Ge, point defect Nb_Ge, charge state +1, off-site Nb (interstitial–vacancy-like), free-carrier scattering neglected, defect concentration 1×10²⁰ cm⁻³ by PBEsol (partly with r2SCAN force constants) + T-matrix and Boltzmann transport (remark: the same calculation in r2SCAN missed its lab check on dopants that give free carriers; rough, as its electronic state depends on the k-points; the host's gap nearly or wholly closes in this functional; rough, as an atom is too loosely held to be harmonic; the force constants are rough; sensitive to a small gap between the defect's levels) → lattice thermal conductivity at 300 K with a boundary scattering length of 20 nm 4.23 W/m·K, lattice thermal conductivity at 300 K with a boundary scattering length of 100 nm 6.42 W/m·K, lattice thermal conductivity at 300 K with a boundary scattering length of 1000 nm 9.20 W/m·K
orthorhombic molybdenum nitride MoN [Pnma], Ir diffusion via vacancies, on the Mo site, paired with a V_Mo, axes b < c < a by PBEsol on r2SCAN geometries (remark: not checked against measurements; the perfect host can distort, which makes this less sure; activation energies built on it missed their lab check) → energy barrier for migration parallel to [010] 3.23 eV, upper limit on the migration energy for diffusion in all three dimensions 3.28 eV, highest saddle-point energy for solute jumps, relative to the most stable solute–vacancy pair 2.09 eV
β-Si3N4 [P6_3/m], Si_N–Hf_Si, most stable configuration of each charge state by DD-r2SCAN (remark: the supercell may bias an open shell's anisotropy; not checked against measurements) → lowest principal elastic dipole moment at charge 0 (positive sign: defect expands the lattice) 15.7 eV, intermediate eigenvalue of the elastic dipole tensor in charge state 0 (positive for lattice expansion) 19.1 eV, highest principal component of the elastic dipole tensor, P_max (charge state 0, positive for expansion of the host) 37.0 eV
O-site C with added H close to the a-HfO2/a-InGaZnO4 interface, 3.1 Å into the a-InGaZnO4 from interface 1 by HISS (remark: one site in one model; one charge is only metastable; the passivant doesn't stay bonded at the defect; includes a wider rearrangement of the stack; an unsure charge correction; its depth differs with its charge; the same calculation in HSE06 missed its lab check) → ε(+7/+6) − E_VBM, a-InGaZnO4 7.08 eV
clean GaN(10-10) surface, ordered monolayer of the phosphonic acid C6H6F9O3P (R-PO(OH)2 → RPO3H* + H*, R = 1H,1H,2H,2H-perfluorohexyl, H* on a surface anion), 1-molecule cell, 3.04 molecules/nm² by rev-vdW-DF2 (remark: not checked against measurements; protons moved, so the layer isn't quite the equation's product) → grafting energy per molecule from the vapour onto the ungrafted surface (favourable when negative) -5.58 eV, energy change per unit area on reaction of the gas with the uncoated surface (negative if energy is released) -17.0 eV/nm²
polar orthorhombic (Pca21) ZrO2 with S on 1.56% of the anion sites, stress-free, Zr32O63S cell by r2SCAN+rVV10 (remark: not checked against measurements) → a 5.288 Å, b 5.079 Å, c-axis lattice parameter 5.090 Å
amorphous Ga-Zn oxide (Ga:Zn = 1:2), O atom (of a hydroxyl; neighbours Ga at 1.90 Å (which has 4 O), Zn at 2.04 Å (4 O), Zn at 2.26 Å (5 O); H at 1.011 Å; 1.01 Å from the defect) at interstitial H (charge +1; as a hydroxyl; nearest metals Zn at 2.3 Å, Zn at 2.5 Å, Ga at 2.6 Å, Zn at 2.8 Å and Zn at 2.9 Å) by LAK with a full core hole on r2SCAN geometries (remark: such values missed their lab check; a learned potential made the glass) → O K-edge XAS onset shift vs. the same atom in the defect-free structure 1.43 eV, O K-edge absorption centroid shift relative to the same atom without the defect 1.02 eV
cubic C [Fd-3m], O_C–O_C, charge +1, spin 1/2, about Cs symmetry, nucleus: C with 4 C at 1.47 to 1.55 Å, 1.47 Å from the atom with the most spin, mean of 2 alike by DD-PBE0 on HSE06 geometries → isotropic HFCC for ¹³C -27.0 MHz, b(¹³C) (where A∥ = a + 2b) 1.20 MHz, spin-up minus spin-down electron count in the atom's Voronoi cell -0.001 electrons
gas-phase ligand exchange Ti(CH3)2Cp2 + SiH3N(CH3)2 → Ti(N(CH3)2)(CH3)Cp2 + SiH3CH3 by PW6B95-D3(BJ)//ωB97X-D3(BJ) (remark: not checked against measurements) → enthalpy change from reactants to products at 298 K -33.8 kJ mol⁻¹
a single Co adatom at an A step (with a square microfacet) of Zr(0001) by RPBE (remark: the same calculation in r2SCAN+rVV10 missed its lab check on barriers; the program warned about an electronic state; functionals disagree on its spin; the slab's magnetism may be an artefact) → upper-terrace surface diffusion activation energy, hop mechanism 0.368 eV, energy barrier for hops parallel to the step, at its lower edge 0.665 eV, step-down diffusion barrier via the hopping mechanism, relative to the upper-edge site 0.358 eV, ES barrier for descent by hopping, E_saddle(step) − E_saddle(terrace) -0.059 eV, step-descent barrier by exchange, from the upper step edge 0.358 eV
A-La2O3, H_i–Ge_La, charge +1, spin 1/2, about Cs symmetry, nucleus: O with 1 Ge at 1.88 Å and 3 La at 2.52 to 2.60 Å, 1.88 Å from the atom with the most spin by hybrid DFT (HSE06) (remark: this charge is never the stable one) → p-orbital spin population in the atom's PAW sphere 0.090 electrons
OH/H-terminated GaAs(110) surface, with one OH atop every topmost Ga and one H atop every topmost As, recoil ejection of Ga(OH) from the surface, outward momentum normal to the surface imparted to the entire Ga(OH) moiety, attached via 3 Ga–As bonds with its Ga lying 1.94 Å beneath the topmost atom, 1.35 nm² simulation cell, 0 K by DFT (r2SCAN) (remark: not checked against measurements) → single-point removal energy of neutral Ga(OH) with no geometry optimization 4.28 eV
Ba- and Ta-codoped o-HfO2 (Pca2₁), Ba at 6.25% and Ta at 12.5% of the cation sublattice, no applied stress, one quasirandom Hf26Ta4Ba2O64 supercell, single-domain homogeneous reversal, Pbcm-mediated, O crossing from one side of the cation planes to the other by DFT (LDA) (remark: not checked against measurements) → ferroelectric switching barrier 99.3 meV per formula unit, total energy change on polarization reversal with the dopant configuration frozen 2.6 meV per formula unit, half of the polarisation reversal 2P_s along the c-axis 63.8 μC cm⁻²
hydroxylated rutile SnO2(110) with 4.7 terminal OH and 4.7 μ-OH per nm², reaction O-H* + O-ZnEt* → (O)2Zn* + C2H6 (later ligand exchange; following O-H* + ZnEt2 → O-ZnEt* + C2H6; the grafted Zn is bonded to one O and one OH of the surface), 1.29 nm² simulation cell by r2SCAN+rVV10 (remark: sensitive to the slab's thickness) → E_ZPE(TS) − E_ZPE(initial state) -0.13 eV, zero-point vibrational energy (ZPVE) correction to the reaction energy for forming the separated products -0.04 eV
tetragonal SrTiO3 [I4/mcm], point defect Co_Ti, charge -1, spin 2, about C1 symmetry, nucleus: Ti with 6 O at 1.87 to 2.06 Å, 3.88 Å from the atom with the most spin by PBEsol on HSE06 geometries (remark: not checked against measurements; the ground state is unsure; some of the distortion may be the host's own; the sign means little, as η is near 1) → ⁴⁷Ti QCC -4.67 MHz
Ru(0001) (clean), band of the antisymmetric C-H stretch of CH3 bonded to N (2 modes per cell) at the reacting site before the step NMe2* → MeN=CH2* + H* (earlier: NMe2 is adsorbed alone), slab model with a cell area of 1.0 nm² by r2SCAN+rVV10 (remark: not checked against measurements) → IR intensity per cell with the field normal to the surface 0.0 km/mol
Mo(110) (clean surface), Si atom (bonded to F and 3 C) of intact adsorbed SiMe3F, at a coverage of 0.89/nm² by r2SCAN on r2SCAN+rVV10 geometries (remark: at best metastable, as a reacted form is lower; the hole is probably overscreened in this small cell) → net Bader charge of the core-ionized silicon atom, core-hole charge included 2.17 e, adsorbate's uptake of Bader electrons in response to core ionisation (overstates the charge transfer) 0.37
a-In-Zn-O (cation ratio In:Zn = 5:1), O atom (bonded to 3 In and 1 Zn; 3.31 Å from the defect) at interstitial H (charge -1; as a hydroxyl; nearest metals Zn at 2.4 Å, In at 2.6 Å, In at 2.6 Å, In at 2.7 Å and In at 2.9 Å) by DFT (r2SCAN) (remark: not checked against measurements; a learned potential made the glass; metals trap two of the electrons, and in HSE06 such forms are almost never as stable as charge +1; includes a lasting rearrangement of the glass; without the cell's charged background, about 0.2 eV higher per unit of positive charge; with the core hole its sign may differ) → initial-state O 1s core-level binding energy shift relative to the O average in the defect-free film 0.03 eV, initial-state oxygen 1s core-electron binding energy minus that of the same atom without the defect -0.13 eV
hydroxylated α-Al2O3(1-102) (4.1 terminal OH nm⁻², 4.1 bridging OH nm⁻²), reaction O-H* + TiCl4 → O-TiCl3* + HCl (first ligand exchange), computational cell spanning 1.22 nm^2 by HSE06-D3(BJ)//r2SCAN+rVV10 → calculated thin-slab band gap including surface states before the reaction 6.15 eV, highest occupied orbital energy E_HOMO of the unreacted slab (vacuum level at zero) -7.38 eV, lowest unoccupied energy level of the starting slab with respect to vacuum -1.23 eV
Ta2N [P-31m], S trapped at a vacancy of Ta, S next to 5 Ta and 1 N, host N displaced off the lattice sites, including the vacancy's formation, S taken from S2 gas, removed Ta referred to the pure element by PBEsol on rescaled r2SCAN geometries (remark: not checked against measurements) → dissolution energy neglecting zero-point vibrations 1.58 eV, ZPE-corrected solution energy (ZPE from r2SCAN) 1.62 eV
α-cristobalite SiO2(101) slab bearing 4.9 single silanols (≡Si-OH) per square nanometer of surface, band of the skeletal bend at C bonded to O and Ru (mixed with the symmetric Ru-C stretch of C bonded to O and Ru; skeletal bend at Ru bonded to six C and O; the 2nd highest in wavenumber of 3 such; one mode per cell) at the reacting site after the step Ru(chd)(CO)3 → Ru(chd)(CO)2* + CO (chd = 1,3-cyclohexadiene), slab model with a cell area of 1.6 nm² by DFT (PBEsol) (remark: not checked against measurements; the product may have lower forms) → IR intensity per cell with the field normal to the surface 0.8 km/mol
orthorhombic nickel silicide NiSi [Pnma], La in solid solution, rich limits from the elemental reference phases or the onset of spontaneous vacancy formation, neglecting secondary compound phases by optB86b-vdW on r2SCAN geometries (remark: the same calculation in r2SCAN missed its lab check; may not be converged with the cell's size; this route is in doubt) → equilibrium activation energy Q for diffusion via Si vacancies in the Ni-rich limit, measured from its lowest-energy site 0.45 eV, equilibrium activation energy Q for diffusion via Si vacancies in the Si-rich limit, measured from its lowest-energy site 1.43 eV
isolated Al adatom on V(110) by DFT (PBEsol) → shortest distance to an V atom at the most stable adsorption site 2.51 Å, height above the topmost atom of the clean surface at the most stable adsorption site 1.94 Å, q_Bader at the most stable adsorption site 0.04 e, Hirshfeld spin moment (absolute value) of the adsorbed atom at its global-minimum adsorption site 0.00 Bohr magnetons
amorphous phase of In-Ga-Zn-O with 3:1:1 cation stoichiometry, In atom (bonded to 5 O and 1 H; to 6 O without the defect; 2.17 Å from the defect) at an O vacancy holding one H (charge +1; as H on metal; the missing O was bonded to 2 In, 1 Ga and 1 Zn; nearest metals Ga at 1.7 Å, In at 2.2 Å, In at 2.3 Å, Zn at 2.7 Å and Ga at 3.2 Å) by DFT (r2SCAN) (remark: not checked against measurements; a learned potential made the glass; includes a lasting rearrangement of the glass; without the cell's charged background, about 0.2 eV higher per unit of positive charge; with the core hole its sign may differ) → initial-state In 1s core-level binding energy shift relative to the In average in the defect-free film -0.12 eV, initial-state indium 1s core-electron binding energy minus that of the same atom without the defect 0.30 eV